Task: estimate the transition-state theory on HSE06-D3(BJ)//r²SCAN+rVV10 result for the etch step (*Si)2(*SiCl)Si• + COF2(g) → (*Si)2(*SiCl)SiF + COF(g) (the dangling bond taking F from COF2) on Cl-terminated Si(100)-(2×1) (one Cl per dimer atom) (1.18 nm² surface cell) (remark: this method missed its lab check on barriers; semilocal DFT tends to lower or remove radicals' barriers).
Answer: log10 of the rate of passage through the TS in s⁻¹ per free site from the gas-phase reactant at 1 Torr and 25 °C -17.6, log10 of the rate of passage through the TS in s⁻¹ per free site from the gas-phase reactant at 1 Torr and 250 °C -8.6 and log10 of the rate of passage through the TS in s⁻¹ per free site from the gas-phase reactant at 1 Torr and 600 °C -3.6

Task: estimate the transition-state theory on ωB97M-V//r²SCAN+rVV10 result for the etch step (*O)2SiF(OH) + H2O(g) → (*O)SiF(OH)2 + *OH (H2O breaking the Si-O back bond) on a-SiO2 with 4.1 OH/nm² (starting geometry around one Si atom: Si-F bond of 1.59 Å, Si-O bonds of 1.59, 1.61 and 1.63 Å, in a cell of 1.45 nm²) (remark: r2SCAN+rVV10 missed its lab check on barriers; one patch of a glass that a learned potential made; one site of one small amorphous model; the reference surface relaxed to a lower form; the surface is metastable, as it has a lower form).
Answer: lg(r/s⁻¹) per free surface site at 250 °C, starting from the gas at a pressure of 1 Torr -5.2, lg(r/s⁻¹) per free surface site at 600 °C, starting from the gas at a pressure of 1 Torr -2.3, log10 k_ads→TS (s⁻¹) at 25 °C, adsorbed state as reactant -12.1, log10 k_ads→TS (s⁻¹) at 250 °C, adsorbed state as reactant -1.8 and log10 k_ads→TS (s⁻¹) at 600 °C, adsorbed state as reactant 3.7

Q: What does transition-state theory on rev-vdW-DF2//r²SCAN+rVV10 give for the reaction Ge2H6(g) → GeH3* + GeH3* (dissociative adsorption) at the two atoms of one dimer (bare Si and bare Si) on otherwise H-covered Si0.5Ge0.5(001)-2×1 (2.46 nm² cell) (remark: r2SCAN+rVV10 missed its lab check on barriers; a lower path may exist; one random arrangement of the alloy)?
A: The log rate (base 10, s⁻¹ per free site) with the gas at 1 Torr as the initial state, at 400 °C is 0.0, the log rate (base 10, s⁻¹ per free site) with the gas at 1 Torr as the initial state, at 600 °C is 0.4, the log rate (base 10, s⁻¹ per free site) with the gas at 1 Torr as the initial state, at 800 °C is 0.7, the log rate (base 10, s⁻¹ per free site) with the gas at 1 Torr as the initial state, at 1000 °C is 0.9, the log10 k_ads→TS (k in s⁻¹) at 400 °C is 7.7 and the log10 k_ads→TS (k in s⁻¹) at 600 °C is 8.7.